*CH₃C(O)₂CHC(CH₃)O + *O → *CH₃C(O)₂CHC(CH₂)O + *OH on Ir(100) by r2SCAN+rVV10//rev-vdW-DF2 (remark: the same calculation in rev-vdW-DF2 missed its lab check) → activation barrier from the separately adsorbed reactants 0.98 eV